Relaxed structures from a DFT study of these cases:
- bulk polar (Pca21) Hf0.5Zr0.5O2; ordered alloy, stress-free
- bulk fcc Ag; stress-free
- a shorted capacitor of polar (Pca21) Hf0.5Zr0.5O2 (001) between Ag(110) electrodes; 8 cation planes thick, ordered alloy, fcc Ag strained to fit the film, abrupt single-domain model

They can include metastable forms, forms that only their symmetry keeps from distorting, and reference structures, such as a clean host or a free molecule. Many lattices were held, and may come from another functional. Learned potentials proposed many of the starting structures, and made any amorphous part.

A periodic stack of film and electrode (36 Ag, 24 Hf, 96 O and 24 Zr atoms), relaxed in r2SCAN+rVV10 with its third lattice vector free:
180
Lattice="5.2453 0 0 0.0046 15.1053 0 1.5962 -8.5159 29.3886" pbc="T T T"
O 3.495 10.278 0.165
O 1.92 0.357 0.519
O 4.095 5.321 0.548
O 1.486 7.968 0.503
O 4.641 2.663 0.834
O 0.816 10.55 0.821
O 1.451 5.372 0.929
O 1.778 12.896 0.931
O 4.46 13.337 0.921
O 1.971 2.962 0.989
O 4.13 7.903 1.15
Hf 0.399 6.722 2.047
Zr 2.995 4.415 2.197
Zr 2.767 9.332 2.18
Zr 2.905 14.327 2.171
Hf 0.274 12.029 2.269
Hf 0.503 1.977 2.363
O 4.712 0.287 2.81
O 4.461 10.435 2.946
O 2.127 0.9 3.082
O 2.101 5.966 3.145
O 1.909 10.953 3.111
O 4.658 5.405 3.154
O 1.11 8.309 3.228
O 1.356 13.43 3.421
O 4.091 2.947 3.461
O 1.435 3.391 3.529
O 3.977 13.021 3.468
O 3.676 8.223 3.626
Hf 5.245 -0.688 4.728
Hf 5.164 9.361 4.655
Zr 2.68 2.004 4.8
Hf 5.263 4.327 4.835
Zr 2.613 6.984 4.843
Zr 2.598 12.012 4.78
O 3.527 0.294 5.465
O 0.858 0.998 5.471
O 0.807 11.048 5.495
O 3.523 5.317 5.584
O 0.864 5.985 5.599
O 3.505 10.398 5.555
O 1.549 -1.67 5.987
O 4.217 8.015 6.05
O 1.539 8.418 5.968
O 4.21 13.07 6.011
O 4.216 2.963 6.059
O 1.578 3.339 6.069
Zr 2.95 -0.7 7.282
Hf 5.59 1.985 7.316
Hf 5.562 7.043 7.318
Zr 2.943 9.375 7.296
Hf 5.55 12.046 7.273
Zr 2.955 4.352 7.355
O 4.717 0.297 8.014
O 2.099 1.019 7.988
O 2.09 6.066 8.031
O 2.07 11.09 7.986
O 4.719 5.35 8.079
O 4.692 10.388 8.063
O 1.357 -1.674 8.546
O 3.997 -2.061 8.555
O 4.024 2.962 8.592
O 1.371 3.359 8.601
O 4.005 8.011 8.588
O 1.364 8.409 8.568
Hf 5.228 -0.711 9.812
Hf 5.22 9.362 9.836
Zr 2.605 12.052 9.813
Zr 2.607 1.988 9.85
Hf 5.229 4.326 9.858
Zr 2.61 7.022 9.851
O 3.455 0.25 10.496
O 0.822 1.003 10.523
O 3.454 5.289 10.529
O 3.454 10.331 10.522
O 0.832 11.071 10.53
O 0.832 6.04 10.552
O 4.177 -2.081 11.1
O 1.533 -1.676 11.095
O 4.17 2.95 11.129
O 1.532 3.365 11.133
O 4.182 7.989 11.131
O 1.533 8.403 11.118
Hf 5.573 -3.054 12.332
Zr 2.949 -0.686 12.339
Hf 5.577 1.993 12.358
Zr 2.954 4.357 12.383
Hf 5.593 7.014 12.363
Zr 2.958 9.379 12.359
O 2.14 1.088 12.945
O 4.749 0.241 12.994
O 4.773 5.269 13.002
O 2.149 6.129 12.974
O 4.765 10.302 13.003
O 2.134 11.146 12.974
O 4.032 -2.102 13.648
O 1.369 -1.649 13.65
O 4.054 2.938 13.666
O 1.386 3.393 13.681
O 4.043 7.963 13.678
O 1.417 8.426 13.676
Zr 2.572 -3.012 14.841
Zr 2.59 2.005 14.839
Hf 5.164 -0.717 14.867
Hf 5.187 4.337 14.899
Zr 2.594 7.027 14.903
Hf 5.2 9.3 14.854
O 5.971 -3.97 15.337
O 3.292 0.134 15.301
O 5.957 1.115 15.297
O 3.29 5.139 15.258
O 5.937 6.211 15.292
O 3.371 10.259 15.346
O 4.052 -2.144 16.225
O 1.41 -1.612 16.211
O 4.07 2.866 16.225
O 1.442 3.404 16.247
O 4.097 7.96 16.275
O 1.443 8.482 16.269
Hf 5.535 -3.227 17.166
Hf 5.582 1.83 17.2
Hf 5.613 6.921 17.24
Zr 2.886 -0.598 17.272
Zr 2.948 4.409 17.269
O 4.861 5.086 17.34
Zr 2.963 9.582 17.29
O 4.806 0.031 17.451
O 2.247 6.249 17.478
O 2.197 -3.723 17.611
O 2.2 1.214 17.621
O 4.81 -4.959 17.734
Ag 5.179 4.005 19.431
Ag 5.149 -0.967 19.564
Ag 3.481 6.672 19.572
Ag 3.763 1.673 19.683
Ag 1.162 -3.362 19.955
Ag 1.987 9.018 19.989
Ag 2.483 4.031 20.464
Ag 2.557 -1.017 20.571
Ag 3.746 -3.704 20.732
Ag 1.193 1.425 20.674
Ag 6.119 6.397 20.671
Ag 4.648 8.769 20.898
Ag 5.266 -1.858 22.14
Ag 5.151 3.383 22.086
Ag 4.118 0.714 22.224
Ag 3.842 5.758 22.2
Ag 6.376 -4.614 22.351
Ag 2.408 8.03 22.51
Ag 2.641 -2.325 23.093
Ag 2.547 2.944 23.091
Ag 1.561 0.207 23.238
Ag 3.8 -4.786 23.356
Ag 1.303 5.488 23.358
Ag 5.13 7.907 23.586
Ag 5.351 2.08 24.59
Ag 5.61 -3.093 24.657
Ag 4.151 -0.605 24.658
Ag 4.233 4.576 24.737
Ag 1.696 -5.588 25.052
Ag 2.951 7.016 25.078
Ag 2.769 1.677 25.496
Ag 3.021 -3.096 25.675
Ag 1.424 -0.774 25.829
Ag 1.61 4.24 25.793
Ag 4.372 -5.597 25.945
Ag 5.603 6.804 26.07
O 2.584 1.519 27.71
O 5.76 -5.07 27.821
O 3.141 -3.005 27.845
O 2.778 4.494 27.753
O 3.142 -5.955 27.858
O 5.651 -0.775 27.867
O 5.942 -8.153 28.319
Zr 3.579 2.879 28.831
Zr 4.763 -6.534 28.9
Hf 2.138 -4.543 28.916
Zr 4.396 -1.934 28.998
Hf 6.671 0.524 29.075
Hf 2.11 5.767 29.11
